{"compound": "tetragonal Pu2Pd2In intermetallic", "space_group": "P4/mbm, No. 127", "system": "(100) facet, 11.1 Å thick film", "method": "HSE06", "remark": "not the ground state", "near-Fermi-level density of states (DOS, window half-width ≈ 0.2 eV) [states/eV per atom]": 0.534, "near-EF spin polarization [%]": 8.50, "largest local magnetic moment (spin contribution) [Bohr magnetons]": 4.958}